{"compound": "H-terminated Si(100)-(2×1), one H per surface dimer atom", "system": "inhibitor layer of butylphosphonic acid (bound by BuPO3H2 + H* → PC4H10O3* + H2), 1.18 nm² cell", "method": "HSE06-D3(BJ)//r2SCAN+rVV10", "remark": "r2SCAN+rVV10 missed its lab check on layers' densities and losses; this layer may not form", "saturation coverage θ_sat (filled until no sites remain or further molecules gain over 0.5 eV less than the first) [molecules per nm²]": 5.1}
{"compound": "amorphous In-Ga-Zn oxide (In:Ga:Zn = 3:1:1)", "system": "O atom (neighbours Ga at 1.83 Å (which has 4 O), Ga at 1.89 Å (5 O), Zn at 1.97 Å (5 O)), defect-free, quenched sample 4", "method": "HSE06 ΔSCF on r2SCAN geometries", "remark": "not checked against measurements; a learned potential made the glass", "core-electron binding energy shift ΔCEBE of O 1s from the O mean in the defect-free film [eV]": 0.29}
{"compound": "C", "space_group": "Fd-3m", "system": "interstitial Cl, charge +1, no free-carrier scattering", "method": "r2SCAN + T-matrix and Boltzmann transport", "remark": "this method missed its lab check on dopants that give free carriers; rough, as it's largely extrapolated to long waves", "lattice thermal conductivity at 300 K for a defect concentration of 1 × 10²¹ cm⁻³ [W m⁻¹ K⁻¹]": 140}
{"compound": "the reaction BH2N(CH3)2* → N(CH3)2* + BH2* on Mo(321)", "method": "optB88-vdW//rev-vdW-DF2", "remark": "the same calculation in rev-vdW-DF2 missed its lab check", "activation barrier relative to the adsorbed reactant [eV]": 0.91, "transition-state energy relative to the gas-phase reactant [eV]": -1.33}
{"compound": "rearranged form of amorphous SiO2 with F", "system": "one impact of a neutral 25 eV Ar atom, incident along the normal, on a line that passes 0.56 Å from F 1.4 Å below the top and 0.92 Å from Si 2.3 Å below the top, slab at 0 K, depths below the host's highest atom, negative above it", "method": "r2SCAN molecular dynamics", "remark": "one trajectory, not a mean; a learned potential made the glass", "depth of the projectile at t = 67.3 fs [Å]": 1.28, "depth of the projectile at t = 164.5 fs [Å]": 0.66, "depth of the projectile at t = 271 fs [Å]": -0.43, "depth of the projectile at t = 379.7 fs [Å]": -1.56, "depth of the projectile at t = 487.6 fs [Å]": -2.72}
{"compound": "amorphous HfO2 on single-layer MoS2", "system": "mean line of the regular Hf atoms inside the amorphous HfO2 in a stack", "method": "PBEsol ΔSCF on HSE06+D3(BJ) geometries", "remark": "one small model of the interface", "difference of the Hf 4f binding energy from that of gaseous HfF4 (the solid's counted from the valence band maximum of monolayer MoS2, and the gas's from the vacuum level) [eV]": -10.14}
{"compound": "gas-phase fragmentation pathway [FeF]⁻ → [F]⁻ + Fe", "method": "ωB97M-V//ωB97X-D3(BJ)", "remark": "not checked against measurements", "E_diss at 0 K [eV]": 2.70}
{"compound": "a-In–Ga–Zn–O with cation ratio In:Ga:Zn = 5:1:3", "system": "O atom (bonded to 1 In, 2 Ga and 1 Zn; 2.64 Å from the defect) at an O vacancy (charge 0; the missing O was bonded to 3 In and 1 Zn; nearest metals Zn at 1.6 Å, In at 2.0 Å, In at 2.2 Å, In at 2.4 Å and In at 3.6 Å)", "method": "HSE06 on r2SCAN geometries", "remark": "such values missed their lab check; a learned potential made the glass; it may ionize in a larger cell", "¹⁷O quadrupolar coupling constant C_Q [MHz]": 3.12}